{"formula": "non-crystalline InGaZnO₄", "case": "Zn atom (bonded to 3 O and 1 H; to 4 O without the defect; 1.99 Å from the defect) at an O vacancy holding one H (charge +1; as H on metal; the missing O was bonded to 1 In and 3 Zn; nearest metals Zn at 1.8 Å, Zn at 2.0 Å, In at 2.2 Å, Zn at 2.6 Å and Ga at 3.3 Å)", "xc": "r²SCAN", "remark": "not checked against measurements; a learned potential made the glass; without the cell's charged background, about 0.2 eV higher per unit of positive charge; with the core hole its sign may differ", "Zn 1s binding energy shift without final-state effects, relative to the Zn average in the defect-free film [eV]": 0.70, "initial-state Zn 1s core-level binding energy shift relative to the same atom in the defect-free structure [eV]": 0.76}